compound, system, method, remark, shortest bond from adsorbate Cl to surface Y [angstrom], shortest bond from adsorbate Ti to surface O [angstrom], "min. d(H···Cl), H-bond with surface O-H as the donor [angstrom]", largest adsorption-induced change in Ti-Cl bond length [angstrom]
TiCl4 on hydroxylated bixbyite Y2O3(111) with 3.1 bridging OH per nm², molecularly adsorbed at 0.52 per nm², r2SCAN+rVV10, "at best metastable, as a reacted form is lower in r2SCAN+rVV10", 2.86, 1.74, 2.38, 0.316